## junction formed by annealing 30 nm of Ge containing 4×10²⁰ cm⁻³ Ga over a background doping of 1×10¹⁸ cm⁻³ P for 60 s at 700 °C
VASP (LDA) results
active dopant at the surface: 32.6 10¹⁹ cm⁻³